{"formula": "V3PdCu3Mg", "sg": "P4mm, No. 99", "xc": "PET-MAD-S 1.6 (machine-learned potential)", "volume per atom [Å^3/atom]": 13.6}
{"formula": "YSiGeNbS8", "sg": "I-4m2, No. 119", "xc": "DFT (LDA)", "volume per atom [Å^3/atom]": 21.0}